Simulation summary

ZrSnGeSiO₈ [No. 44] by rigid-ion Morse (force field) -> cell volume per atom 11 Å³ per atom